## β-ZrF4(100), reaction Zr* + 4 F* + PMe3(g) → Zr vacancy + ZrF4(PMe3)(g) at a top Zr atom (originally bonded to 6 F), 1.54 nm² cell
ωB97M-V//r2SCAN+rVV10 results
remark: not checked against measurements
energy of the overall reaction per atom removed: 2.63 eV